Simulation summary

We ran GGA-PBEsol on the band of the O-H stretch of OH bonded to Hf and Si (one mode per cell) at the reacting site after the step Hf-O-H* + GaMe3 → Hf-O-GaMe2* + CH4 (earlier: HfCl4 binds at O-H and loses Cl as HCl, then H2O replaces the grafted group's Cl with OH, releasing HCl (three times)) on α-cristobalite SiO2(101) surface with 4.9 single silanol groups per nm² (1.6 nm² per periodic cell) (remark: not checked against measurements; the product may have lower forms) and found that its infrared intensity (per cell, field normal to the surface) is 40 km/mol.

When the band of the Ga-O stretch of OH bonded to Ga (one mode per cell) at the reacting site before the step O-SnMe3* + H2O → O-SnMe2(OH)* + CH4 (earlier: SnMe4 binds at O-H and loses Me as CH4) on a-InGaZnO4 surface at a coverage of 6.9 OH/nm² (1.2 nm² per periodic cell) is calculated with r²SCAN+rVV10 (remark: not checked against measurements; one small patch, and a learned potential made the glass), the infrared intensity (per cell, field normal to the surface) is 12 km/mol.

When the band of the bend of SiH bonded to three Si (2 modes per cell) at the reacting site after the step Ge2H6(g) → Ge2H5* + H* (at the two atoms of one dimer (bare Si and bare Si)) on Si(001)-(2×1) slab with the remaining surface sites passivated by hydrogen (2.4 nm² per periodic cell) is calculated with GGA-PBEsol (remark: not checked against measurements; the product may have lower forms), the infrared intensity (per cell, field normal to the surface) is 14 km/mol.

We ran GGA-PBEsol on the band of the C-H stretch of CH3 bonded to Mo and Si (the higher in wavenumber of 2 such; 2 modes per cell) at the reacting site after the step SiMe3(NMe2) → SiMe3* + NMe2* on clean Mo(110) (1.1 nm² per periodic cell) (remark: not checked against measurements; the product may have lower forms) and found that its infrared intensity (per cell, field normal to the surface) is 5.0 km/mol.

When the band of the umbrella of CH3 bonded to O (2 modes per cell) at the reacting site after the step N-H* + Si(nPr)(OMe)3 → N-Si(nPr)(OMe)2* + MeOH on β-Si3N4(0001) with NH2 and NH coverages of 6.0 and 6.0 nm⁻² (1.5 nm² per periodic cell) is calculated with rev-vdW-DF2 (remark: not checked against measurements; the product may have lower forms), the infrared intensity (per cell, field normal to the surface) is 2.1 km/mol.

We ran rev-vdW-DF2 on the band of the umbrella of CH3 bonded to Si (3 modes per cell) at the reacting site after the step S-H* + SiMe3(NMe2) → S-SiMe3* + HNMe2 on zinc-blende ZnS(110) slab bearing two intact H2S, one SH and one H for every three surface Zn atoms (1.2 nm² per periodic cell) (remark: not checked against measurements; the product may have lower forms) and found that its infrared intensity (per cell, field normal to the surface) is 8.7 km/mol.

We ran rev-vdW-DF2 on the band of the C-C stretch of CH bonded to two C (mixed with the bend of CH bonded to two C and Co; the 4th highest in wavenumber of 4 such; one mode per cell) at the reacting site after the step aniline → NHPh* + H* (aniline dissociates at a bond to H) on clean Co(0001) (0.8 nm² per periodic cell) (remark: not checked against measurements; the product may have lower forms) and found that its infrared intensity (per cell, field normal to the surface) is 1.5 km/mol.

We ran r²SCAN+rVV10 on the band of the C-H stretch of CH bonded to two C and Ru (the lower in wavenumber of 2 such; 4 modes per cell) at the reacting site after the step RuCp2 → Ru(C5H5)* + C5H5* on clean Ru(0001) (1.0 nm² per periodic cell) (remark: not checked against measurements; the product may have lower forms) and found that its infrared intensity (per cell, field normal to the surface) is 1.3 km/mol.

We ran rev-vdW-DF2 on the band of the antisymmetric C-H stretch of CH3 bonded to N (the higher in wavenumber of 2 such; 5 modes per cell) at the reacting site after the step O-H* + Hf(NMe2)4 → O-Hf(NMe2)3* + HNMe2 on AlN(10-10) surface with each top-layer Al capped by one OH and each top-layer N by one H (0.9 nm² per periodic cell) (remark: not checked against measurements; the product may have lower forms) and found that its infrared intensity (per cell, field normal to the surface) is 18 km/mol.

When the band of the bend of GeH bonded to three Ge (the higher in wavenumber of 2 such; one mode per cell) at the reacting site after the step O-H* + Hf(NMe2)4 → O-Hf(NMe2)3* + HNMe2 on Ge(100)-(2×1) with coadsorbed OH and H (one pair per dimer, all OH along one edge of the dimer row) (1.3 nm² per periodic cell) is calculated with r²SCAN+rVV10 (remark: not checked against measurements; the product may have lower forms), the infrared intensity (per cell, field normal to the surface) is 0.8 km/mol.

We ran GGA-PBEsol on the band of the Hf-O stretch of OH bonded to three Hf (the lower in wavenumber of 2 such; one mode per cell) at the reacting site before the step O-H* + O-HfCl3* → (O)2HfCl2* + HCl (earlier: HfCl4 binds at O-H and loses Cl as HCl; one surface proton had also moved) on hydroxylated monoclinic HfO2(001), with 7.6 bridging OH per nm² (1.1 nm² cell) (remark: not checked against measurements; less sure, as it couples to atoms that were held) and found that its infrared intensity (per cell, field normal to the surface) is 8.3 km/mol.

We ran r²SCAN+rVV10 on the band of the Si-O stretch of O bonded to Al and Si (mixed with the Al-O stretch of O bonded to Al and Si; one mode per cell) at the reacting site after the step O-H* + SiMe3(NMe2) → O-SiMe3* + HNMe2 on hydroxylated α-Al2O3(1-102) surface with 4.1 terminal and 4.1 bridging OH groups per nm² (1.2 nm² per periodic cell) (remark: not checked against measurements; the product may have lower forms) and found that its infrared intensity (per cell, field normal to the surface) is 160 km/mol.